Simulation summary

Ta<sub>2</sub>V<sub>2</sub>CN [P3m1]; r2SCAN; density ρ: 11.13 g/cm³; mean nearest-neighbor separation: 2.077 Å; unit-cell edge length a: 3.006 Å; length of lattice vector c: 9.337 Å; average distance from the V site to its 3 nearest neighbors: 2.034 Å